Simulation summary

HISS run on interstitial O near the a-HfO2/a-In3GaZn2O8 interface, 4.3 Å into the amorphous In3GaZn2O8 from interface 2, bonded to 1 In + 2 O at charge +2, bonded to 3 In + 1 Zn at charge -2 (remark: one site in one model; a metastable level in HSE06; the glass itself may hold the carrier; includes a wider rearrangement of the stack; not converged with the cell's size; the same calculation in HSE06 missed its lab check) finished: ε(0/-1) − E_VBM, a-In3GaZn2O8 = 2.29 eV
HSE06 run on interstitial O near the a-Al2O3/a-In3GaZn2O8 interface, 3.6 Å into the amorphous Al2O3 from interface 1, bonded to 1 Al + 1 In + 1 O at charge +1, bonded to 3 Al at charge -2 (remark: one site in one model; the glass itself may hold the carrier; its depth differs with its charge; this method missed its lab check) finished: ε(+1/0) − E_VBM, a-In3GaZn2O8 = 0.82 eV, trap depth below the conduction band of amorphous In3GaZn2O8, +1/0 transition = 1.44 eV, ε(+1/0) − E_VBM, a-Al2O3 = 0.82 eV, trap depth below the conduction band of amorphous Al2O3, +1/0 transition = 4.61 eV